DFT results

DFT (r2SCAN) predicts that Cu3As (Cmcm) has a bulk modulus of 110 GPa.

DFT (r2SCAN) predicts that MnGa14SiAs16 (Cm) has a bulk modulus of 71 GPa.

DFT (r2SCAN) predicts that NiTh2N3 (Immm) has a bulk modulus of 197 GPa.

r2SCAN+rVV10 predicts that InSbO4 (P21/c) has a bulk modulus of 195 GPa.